With PET-MAD-S 1.6 (machine-learned potential), we obtain for ordered KTa0.5Nb0.5O3 in Amm2 ((001) plane strained biaxially by -1.5%) a volume of 13 Å³ per atom.
With DFT-PBE, we obtain for Ti2NbTa2C5 in C2/m (+1.5% biaxial strain in the (100) plane) a longest distance from C to its first shell of neighbours of 2.278 Å and a strain normal to the (100) plane of -0.823 %.
Calculations on wurtzite aluminum phosphide in P6_3mc (under biaxial strain of +2% in the (0001) plane, other dimensions fixed) with DFT-PBEsol (remark: without LO-TO splitting) yield a highest zone-center phonon of 411 cm⁻¹.
With PBE+U, we obtain for rutile nickel(II) fluoride in P4_2/mnm (+1.6% uniaxial strain parallel to [110]) a largest spin moment on one atom of 1.811 μB. In experiments on unstrained NiF2 (rutile, P42/mnm), the ordered moment is 2 μB (for Ni).
With PET-MAD-S 1.6 (machine-learned potential), we obtain for ordered Ge0.75Si0.25 in P-4m2 ((100) plane strained biaxially by -3%) a volume of 21 Å³ per atom.
With DFT-PBE, we obtain for ZrSi3O8 in P-4m2 (at 6 GPa) a volume of 19 Å³ per atom.
With PET-OMat-S (machine-learned potential), we obtain for ordered Ta0.5Nb0.5As0.25P0.75 in C2 (+1% uniaxial strain parallel to [100]) an energy relative to the unstrained cell of 1.845 meV/atom and a uniaxial stress, positive in tension of 3.488 GPa.
Calculations on 3R-cuprous aluminate with DFT-PBEsol (remark: doubtful: the cell is unstable against strain in DFT) yield an elastic constant C11 of 346.4 GPa, an elastic constant C12 of 108.4 GPa, an elastic constant C13 of 93.15 GPa, an elastic constant C33 of 275.4 GPa and an elastic constant C44 of -70.27 GPa.
With DFT-PBE, we obtain for ordered CsTa0.5Nb0.5O3 in Pmm2 a density of 5.668 g/cm³, a mean distance to the nearest neighbour of 2.130 Å, a lattice constant a of 3.857 Å, a lattice constant b of 7.713 Å, a lattice constant c of 6.260 Å and a mean distance from the Cs site to its 12 nearest neighbours of 3.371 Å.
With PET-OMAD-S (machine-learned potential), we obtain for ScTaC2 in R-3m (under biaxial strain of +1.6% in the (0001) plane, other dimensions fixed) an energy relative to the unstrained cell of 9.885 meV/atom and a mean in-plane stress, positive in tension of 8.454 GPa.
With PET-OMat-S (machine-learned potential), we obtain for Sc2YN3 in Immm (on the lattice of Sc2InN3) a lowest optical phonon at the zone centre (negative if imaginary) of 197.7 cm⁻¹.
With PET-MAD-S 1.6 (machine-learned potential), we obtain for TiPtSi2 in Pmn2_1 ((001) plane strained biaxially by +1%) an energy relative to the unstrained cell of 2.357 meV/atom and a mean in-plane stress, positive in tension of 2.398 GPa.